DFT-r2SCAN gives TaMo3Ni2Co2 (Fmm2) an E_f of 0.0 eV/atom.
DFT (LDA) predicts that Sr2V3O8 (C2/m) (remark: doubtful: it includes the strain energy of another functional's geometry) has an E_f of -3.0 eV/atom.
PET-MAD-S 1.6 (machine-learned potential) predicts that KIn3Sb2Te2 (P-4m2) has an E_f of -0.5 eV/atom.
HSE06+D3(BJ) gives C8H5ClN4 (P-1) (remark: doubtful: it includes the strain energy of another functional's geometry) an E_f of 0.0 eV/atom.
BEEF-vdW gives carbon dioxide (CO2) (Fm-3m) an E_f of 2.3 eV/atom.
SOGGA11 predicts that Cd4Pb3S6Se (R3m) (remark: doubtful: it includes the strain energy of another functional's geometry) has an E_f of -0.4 eV/atom.
r2SCAN+rVV10 gives V4InC2As (P-6m2) (remark: doubtful: it includes the strain energy of another functional's geometry) an E_f of -0.6 eV/atom.
DFT (LDA) predicts that V2W3Sn (Cmmm) (remark: doubtful: it includes the strain energy of another functional's geometry) has an E_f of 0.2 eV/atom.
DFT-r2SCAN gives Pb2Cd4Se3Te3 (Cm) an E_f of -0.5 eV/atom.
PET-OMat-S (machine-learned potential) gives CoNi2Ge (P4/mmm) an E_f of -0.2 eV/atom.
RPA@r2SCAN gives InGaP2 (P3m1) an E_f of -0.4 eV/atom.
DFT-r2SCAN predicts that YScCu2O2Se2 (P4mm) has an E_f of -2.1 eV/atom.
DFT-PBEsol gives SrCaB4C4 (P4/nbm) an E_f of -0.3 eV/atom.
DFT-PBEsol predicts that Ca4Zr4O11 (Amm2) has an E_f of -3.2 eV/atom.
DFT-PBEsol predicts that In3Y3RhCuZn (P-62c) has an E_f of -0.6 eV/atom.
r2SCAN+rVV10 gives Ag2Sb2MnTe6 (C2/m) an E_f of -0.2 eV/atom.
DFT-PBEsol gives PdAu2AgIn2 (R3m) an E_f of -0.1 eV/atom.
PET-OMat-S (machine-learned potential) gives LaYMn2CSi2 (Cm) an E_f of -0.6 eV/atom.
DFT-r2SCAN gives BeSiAs2 (Amm2) an E_f of -0.2 eV/atom.
PET-MAD-S 1.6 (machine-learned potential) gives Ti2V2Cu3 (P3m1) an E_f of 0.0 eV/atom.
DFT-PBEsol gives tungsten phosphide (WP) (P6_3/mmc) an E_f of 0.3 eV/atom.
AM05 predicts that Sn2Cd3SeTe4 (Cm) (remark: doubtful: it includes the strain energy of another functional's geometry) has an E_f of -0.2 eV/atom.
DFT-r2SCAN predicts that Cs2TeAt6 (I4/mmm) has an E_f of -1.1 eV/atom.
MACE-MPA-0 (machine-learned potential) predicts that VSb3N5 (Cm) has an E_f of 0.2 eV/atom.
BEEF-vdW gives Sc3CuZn2CdSi2 (Amm2) (remark: doubtful: it includes the strain energy of another functional's geometry) an E_f of -0.5 eV/atom.
DFT-HSE06 gives La4Zn2In (R-3m) an E_f of -0.3 eV/atom.
DFT-r2SCAN predicts that TiAuNiGa (F-43m) has an E_f of -0.4 eV/atom.
rev-vdW-DF2 predicts that SnPt2Se6 (C2/m) has an E_f of -0.4 eV/atom.
TM gives Ni2SnCuIn2 (P-6m2) (remark: doubtful: it includes the strain energy of another functional's geometry) an E_f of 0.3 eV/atom.
DFT-PBEsol gives Hg6SSeTe4 (P3m1) an E_f of -0.1 eV/atom.
vdW-DF-cx predicts that Cu2CdS4 (I4_1/a) has an E_f of -0.2 eV/atom.
DFT-r2SCAN gives LaBi2 (Cmmm) (remark: doubtful: it includes the strain energy of another functional's geometry) an E_f of -0.8 eV/atom.